Calculations on Na2MgHgP (No. 129) with r2SCAN+rVV10, for the best-conducting or the mean polarisation yield a lowest plasmon energy (best-conducting or mean polarization) of 1.57 eV.